Calculated properties

compound, symmetry, case, theory, ΔE_H* (r2SCAN) [eV], *CH3 adsorption energy ΔE from r2SCAN [eV], r²SCAN adsorption energy difference ΔE_H − ΔE_CH3 [eV]
NiCu2Be2, "P4/mbm, #127", (3 1 0) surface plane, DFT (r2SCAN), -0.73, 0.51, -1.24